DFT results

rev-vdW-DF2 run on SiI2N(C(CH3)(NCH3))(CH3) adsorbed on Si-terminated IrSi(011) (axes b < a < c) (remark: some starts fell apart, so it may be short-lived) finished: longest intra-adsorbate Si-I bond length = 2.69 Å